First-principles data

DFT (PBEsol) run on Sr3Al2Ge2 [No. 71], -2.25% biaxial strain in (100), no Poisson relaxation finished: near-Fermi-level density of states (DOS, window half-width ≈ 0.2 eV) = 0.303 states/eV per atom, energy relative to the unstrained structure = 9.816 meV/atom, average of the two in-plane principal stresses (tension taken as positive) = -2.594 GPa
HSE06 hybrid DFT run on CoPt5 [No. 38] finished: near-Fermi-level density of states (DOS, window half-width ≈ 0.2 eV) = 0.608 states/eV per atom, spin polarization near E_F = -18.90 %, highest spin moment of any atom = 2.482 μB